Simulation summary

- RhF6 adsorbed on H-precovered Rh(111) with 9.9 H atoms per nm², cell cross-section 1.01 nm^2: r2SCAN+rVV10//rev-vdW-DF2 (remark: the same calculation in rev-vdW-DF2 missed its lab check on clean surfaces; the energy of spin polarization is rev-vdW-DF2's; the slab's lower magnetic state isn't used) energy of adsorption (negative = exothermic) -4.51 eV, change in E_ads with respect to the pristine surface (positive = less strongly bound) 0.22 eV
- (CH3)3CNH2 on the (0001) face of ruthenium precovered by N,N′-dimethylacetamidinate at 3.1 per nm², 1.59 nm² cell, Me-amd: N,N'-dimethylacetamidinate: RPBE//rev-vdW-DF2 (remark: the same calculation in rev-vdW-DF2 missed its lab check on clean surfaces) energy of adsorption (negative = exothermic) 0.17 eV
- 1,3-CHD* on Mo(110) precovered with 2.9 (CH3)3CN nm⁻², 1.75 nm² cell, chd: 1,3-cyclohexadiene: rev-vdW-DF2 (remark: this method missed its lab check on clean surfaces) energy of adsorption (negative = exothermic) -1.40 eV
- Rh(CH2CHCH2)(CO)2_ad on the mixed Al–Rh termination of RhAl(110) already covered by Rh adatoms at an areal density of 15.8 nm⁻², cell cross-section 1.01 nm^2: rev-vdW-DF2 (remark: this method missed its lab check on clean surfaces; it may split as it lands) energy of adsorption (negative = exothermic) -3.73 eV, change in E_ads with respect to the pristine surface (positive = less strongly bound) -0.78 eV
- Mo(CO)6 adsorbed on bare wurtzite ZnO(10-10), coverage 0.75 per nm², intact: rev-vdW-DF2//r2SCAN+rVV10 (remark: not checked against measurements) adsorption energy, defined as E(adsorbate/surface) − E(surface) − E(free adsorbate) -1.09 eV
- Ta(NtBu)(NEt2)3 adsorbed on bare β-Si3N4(0001), 0.67 intact molecules per nm²: rev-vdW-DF2//r2SCAN+rVV10 (remark: not checked against measurements; the surface is metastable, as it has a lower form) adsorption energy, defined as E(adsorbate/surface) − E(surface) − E(free adsorbate) -3.76 eV
- MgCp2 adsorbed on Si(100)-(2×1), with one F on each dimer atom, 0.85 intact molecules per nm²: RPBE-D3//r2SCAN+rVV10 (remark: not checked against measurements) adsorption energy, defined as E(adsorbate/surface) − E(surface) − E(free adsorbate) -0.29 eV
- dicobalt hexacarbonyl tert-butylacetylene adsorbed on amorphous HfO2 with 6.7 F per nm², coverage 0.84 per nm², intact: ωB97M-V//r2SCAN+rVV10 (remark: not checked against measurements; one small patch, and a learned potential made the glass; the surface is metastable, as it has a lower form) adsorption energy, defined as E(adsorbate/surface) − E(surface) − E(free adsorbate) -1.47 eV
- SiF2I2 on the Mo/Si-terminated (110) surface of tetragonal MoSi2: r2SCAN+rVV10//rev-vdW-DF2 (remark: the same calculation in rev-vdW-DF2 missed its lab check) energy of adsorption (negative = exothermic) -2.10 eV, energy of formation from HF(g), SiH4(g), HI(g) and H2(g) -6.09 eV
- F2 on the (111) face of fluorinated bixbyite In2O3 with 3.4 bridging F/nm², 0.56 intact molecules per nm²: RPBE-D3//r2SCAN+rVV10 (remark: not checked against measurements; at best metastable, as a reacted form is lower in r2SCAN+rVV10) adsorption energy, defined as E(adsorbate/surface) − E(surface) − E(free adsorbate) -0.31 eV
- adsorbed N atom on α-cristobalite SiO2(101) with 4.9 OCH3 per square nanometre, coverage of 0.61 nm⁻²: rev-vdW-DF2//r2SCAN+rVV10 (remark: not checked against measurements; at best metastable, as a reacted form is lower in r2SCAN+rVV10) adsorption energy, defined as E(adsorbate/surface) − E(surface) − E(free adsorbate) -0.09 eV, energy of adsorption from half an isolated N2 molecule 5.06 eV
- InMe3 adsorbed on bare tetragonal SrTiO3(001), SrO-ended, coverage 0.83 per nm², intact: RPBE-D3//r2SCAN+rVV10 (remark: not checked against measurements; the real surface's reconstruction is left out) adsorption energy, defined as E(adsorbate/surface) − E(surface) − E(free adsorbate) -1.91 eV
- Co(iPr-amd)2 adsorbed on Si-terminated CoSi2(111) precovered with 4.0 I per nm², 1.49 nm² cell, iPr-amd: N,N'-diisopropylacetamidinate: optB88-vdW//rev-vdW-DF2 (remark: the same calculation in rev-vdW-DF2 missed its lab check on clean surfaces) energy of adsorption (negative = exothermic) -1.96 eV
- AlCl3 adsorbed on the Al-terminated NiAl(100) surface: rev-vdW-DF2 (remark: this method missed its lab check) energy of adsorption (negative = exothermic) -2.74 eV, formation energy E_f with respect to solid aluminum and gaseous HCl and H2 -5.74 eV
- Si3H8 on Ru/Si-terminated RuSi(110) (CsCl type) with 14.4 Si/nm² precoverage, cell cross-section 0.97 nm^2: r2SCAN+rVV10//rev-vdW-DF2 (remark: the same calculation in rev-vdW-DF2 missed its lab check on clean surfaces) energy of adsorption (negative = exothermic) -0.52 eV
- CH2CHCH2-precovered Ir(211) (2.2 CH2CHCH2 per nm²) with adsorbed Ir(CH2CHCH2)3, cell cross-section 1.82 nm^2: rev-vdW-DF2 (remark: this method missed its lab check on clean surfaces) energy of adsorption (negative = exothermic) -2.69 eV, change in E_ads with respect to the pristine surface (positive = less strongly bound) 2.83 eV